## aqueous half-reaction [Sn(C2O4)(OH)4]²⁻ + 2 H⁺ + 2 e⁻ ⇌ [Sn(C2O4)(OH)2]²⁻ + 2 H2O, ligand, in any protonation state: oxalate
LC-ωPBE-D3(BJ)/SMD//B3LYP-D4 with no outer waters results
remark: the same calculation in ωB97M-V/SMD missed its lab check; the method's mean absolute error on like measurements is 0.44 V
E°_red (vs. SHE): -0.06 V